DFT results

| Crystal | Space group | Theory | Remark | Excess enthalpy over a mechanical mixture of Cm In6SbAs5 and Cm Al6SbAs5 [meV per atom] |
|---|---|---|---|---|
| Al5InSbAs5 | Cm | r2SCAN+SOC | doubtful: it includes the strain energy of another functional's geometry | 7.359 |